Calculated properties

With DFT-HSE06, we obtain for iridium substituting for aluminum in 2H-aluminum nitride (charge -2, spin 1, about C3v symmetry, nucleus: Al with 4 N at 1.84 to 1.92 Å, 2.76 Å from the atom with the most spin, mean of 3 alike) (remark: the isotropic part lacks core polarization) an isotropic component of the aluminum-27 hyperfine interaction of -1.02 MHz and a ²⁷Al dipolar hyperfine coupling b (A_∥ = a_iso + 2b) of 0.60 MHz.
Calculations on an aluminum vacancy neighboring gallium substituting for aluminum in theta-aluminum oxide (charge -2, spin 1/2, on the Al site with 4 O at a mean 1.77 Å and the Al site with 4 O at a mean 1.77 Å, about C1 symmetry, nucleus: Al with 6 O at 1.81 to 2.09 Å, part of the defect, 6.33 Å from the atom with the most spin) with DD-PBE0 on HSE06 geometries (remark: the isotropic part lacks core polarization) yield an isotropic component of the aluminum-27 hyperfine interaction of -0.03 MHz and a ²⁷Al dipolar hyperfine coupling b (A_∥ = a_iso + 2b) of 0.07 MHz.